DFT results

With r2SCAN+rVV10, we obtain for an S atom (in CH3S; bonded to C, and to 3 Co of the surface) of reacted MeSH (split into CH3S (on Co) and H (on Co)) on bare (0001)-oriented cobalt surface (adsorption density 1.19 nm⁻²) (remark: other products may be lower) a bonded S–C distance of 1.83 angstrom, a length of the shortest bond from sulfur to surface cobalt of 2.17 angstrom, a longest S–Co bond length to the surface of 2.22 angstrom and a height h above the top non-H atom of the adsorbate-free slab of 1.7 angstrom.